We ran PBEsol on B2 TiRu (-1% uniaxial strain along [111]) and found that its R at 589 nm is 61.31 %, its optical constant n at 589 nm is 5.678, its k (589 nm) is 3.755, its optical constant n at 193 nm is 0.854 and its k (193 nm) is 2.881.

When C4H6AuF6N2P (Pa-3) (+2% uniaxial strain along [110]) is calculated with r²SCAN+D3(BJ), the σ (uniaxial, tension positive) is 0.249 GPa.

When In3Ga2Sb4As (I-4m2) is calculated with MGGAC, the direction-averaged hole mass mh (harmonic mean) is 0.140 m₀.

When Mn2Al (I4/mmm) (-1% biaxial strain in the (110) plane) is calculated with MACE-MPA-0 (machine-learned potential), the energy difference ΔE with respect to the unstrained lattice is 2.152 meV atom⁻¹ and the average of the two in-plane principal stresses (tension taken as positive) is -3.058 GPa.